Computed values

According to r2SCAN on HSE06 geometries, a missing Sn atom in rutile O2Sn in P4_2/mnm (charge -1, spin 1/2, about C1 symmetry, nucleus: Sn with 6 O at 1.92 to 2.25 Å, 3.0 Å from the atom with the most spin) (remark: the state is in doubt; the isotropic part lacks core polarization) has a Fermi contact term of the ¹¹⁹Sn hyperfine interaction of 81.2 MHz and an anisotropic ¹¹⁹Sn hyperfine coupling constant b (A∥ = a + 2b) of 2.63 MHz.